{"compound": "Ga2NAs", "space_group": "P3m1", "system": "+1.5% biaxial strain in the (11-20) plane", "method": "DFT (r2SCAN)", "lattice strain perpendicular to the (11-20) planes [%]": -1.260}
{"compound": "Zr3C2", "space_group": "P-3m1", "system": "-0.75% biaxial strain in the (11-20) plane", "method": "DFT (r2SCAN)", "lattice strain perpendicular to the (11-20) planes [%]": 0.391}
{"compound": "wurtzite cadmium sulphide", "system": "+1% biaxial strain in the (11-20) plane", "method": "DFT (r2SCAN)", "lattice strain perpendicular to the (11-20) planes [%]": -1.123}
{"compound": "RbY2InS4", "space_group": "P-6m2", "system": "-2% biaxial strain in the (11-20) plane", "method": "DFT (r2SCAN)", "lattice strain perpendicular to the (11-20) planes [%]": 1.446}
{"compound": "InGa2Al3Sb6", "space_group": "P3m1", "system": "+2% biaxial strain in the (11-20) plane", "method": "DFT (r2SCAN)", "lattice strain perpendicular to the (11-20) planes [%]": -1.063}
{"compound": "SrNiAuCd", "space_group": "R3m", "system": "+3% biaxial strain in the (11-20) plane", "method": "DFT (r2SCAN)", "lattice strain perpendicular to the (11-20) planes [%]": -2.687}
{"compound": "BaIrF6 (barium hexafluoroiridate(IV))", "space_group": "R-3m", "system": "+0.75% biaxial strain in the (11-20) plane", "method": "DFT (r2SCAN)", "remark": "doubtful: the cells may be in different spin or electronic states, so their differences needn't come from the stated change", "lattice strain perpendicular to the (11-20) planes [%]": -0.979}
{"compound": "Na2ThAs2", "space_group": "P-3m1", "system": "+2.4% biaxial strain in the (11-20) plane", "method": "hybrid DFT (HSE06)", "lattice strain perpendicular to the (11-20) planes [%]": -1.212}
{"compound": "Ba3Sc2ZrO9", "space_group": "P-3m1", "system": "+4.5% biaxial strain in the (11-20) plane", "method": "DFT (r2SCAN)", "lattice strain perpendicular to the (11-20) planes [%]": -3.485}
{"compound": "InAlN2", "space_group": "P3m1", "system": "-0.5% biaxial strain in the (11-20) plane", "method": "DFT (r2SCAN)", "lattice strain perpendicular to the (11-20) planes [%]": 0.385}
{"compound": "HfTiSn2C4", "space_group": "P3m1", "system": "-1% biaxial strain in the (11-20) plane", "method": "DFT (r2SCAN)", "lattice strain perpendicular to the (11-20) planes [%]": 0.779}
{"compound": "Ti6O", "space_group": "P-31m", "system": "-1% biaxial strain in the (11-20) plane", "method": "DFT (r2SCAN)", "lattice strain perpendicular to the (11-20) planes [%]": 0.872}